formula  system  functional  remark  E(+1/0) − EV in bixbyite In₂O₃ [eV]
O vacancy near the interface of amorphous Al₂O₃ on bixbyite In₂O₃(001)  interface 1, depth 5.2 Å into a-Al₂O₃, 3 aluminum neighbors  TASK  one site in one model; one charge is only metastable; the defect moves or rebonds away from this site; not converged with the cell's size; the same calculation in HSE06 missed its lab check  3.69